Within PBE0@PBE, rhombohedral Ge4Se3Te in R3m is found to have a calculated widest gap near the Fermi level of 0.599 eV and a calculated gap between filled and empty levels of 0.599 eV.

cubic Pb4SSe3 in Pm-3m was studied in rVV10+SOC (remark: doubtful), where its shear modulus (Hill average) equals 26.24 GPa, its Young's modulus (Hill average) equals 66.93 GPa, its Poisson's ratio (Hill average) equals 0.275, its longitudinal speed of sound in a polycrystal equals 3.312 km/s, its transverse speed of sound in a polycrystal equals 1.844 km/s and its elastic Debye temperature equals 197.8 K.

In substituting for Zn (site 1 of 3) in CdZn3S2Se2 in P3m1 (16.7% In) was studied in rSCAN (remark: doubtful: the moment doesn't fit the electron count, so bands are partly filled on this k-mesh), where its net spin moment of the cell equals 0.755 μB and its largest spin moment on one atom equals 0.180 μB.

A neutral N vacancy (site 2 of 8) in GeSi5N8 in Pm (28-atom cell, from the pure elements) was studied in PBEsol, where its defect formation energy equals 5.19 eV.

monoclinic Co4Ru in C2/m was studied in r2SCAN, where its density of states within about 0.2 eV of the Fermi level equals 0.804 states/eV per atom, its spin polarisation near the Fermi level equals -34.34 % and its largest spin moment on one atom equals 1.937 μB.

Within PBEsol, the (11-20) surface of trigonal FeNiTe2 in P-3m1 (3.9-Å-thick slab) (remark: doubtful) is found to have a density of states within about 0.2 eV of the Fermi level of 0.800 states/eV per atom.

Within PBE+D3(BJ), I substituting for Te in skippenite (Bi2Se2Te) in R-3m (1 in 7) is found to have a substitution energy of -0.24 eV.

Ge incorporated on the Si sublattice (Ge_Si) in malayaite (CaO5SiSn) (substituted fraction x = 1/4) was studied in PBEsol, where its substitution energy equals 3.47 eV.

Ga2PAs in P3m1 was studied in PBEsol, where its lattice constant a equals 3.909 Å and its lattice constant c equals 6.447 Å.

In the lab, Bi2Te3 (R-3m) shows an ionisation energy of 5.3 eV (photoemission threshold). A 2D sheet of rhombohedral bismuth telluride (Bi2Te3) in R-3m (thickness of 2 layers) was studied in LDA, where its ionization energy equals 5.18 eV.

CuHgSBr in Pmma was studied in HSEsol, where its calculated widest gap near the Fermi level equals 1.544 eV and its calculated gap between filled and empty levels equals 1.544 eV.

The (11-20) surface of In3Ga2P3As2 in R3m (4.1 Å film) was studied in LDA (remark: doubtful: it includes the strain energy of another functional's geometry), where its surface energy equals 0.61 J/m2.

Within r2SCAN, tetragonal CSi3 in P-4m2 is found to have a volume of 14.7 Å³/atom.

tetragonal BaO6SrTiZr in I-4 was studied in PBEsol, where its lattice constant a equals 5.708 Å and its lattice constant c equals 8.123 Å.

The (0001) surface of hexagonal Co3Si in P63/mmc (7.8-Å-thick slab) was studied in PBEsol, where its density of states within about 0.2 eV of the Fermi level equals 1.644 states/eV per atom.

Within PET-MAD-S 1.6 (machine-learned potential), B incorporated on the C sublattice (B_C) (site 4 of 6) in trigonal C2MoSi in P3m1 (substituted fraction x = 1/24) is found to have a substitution energy of 0.66 eV.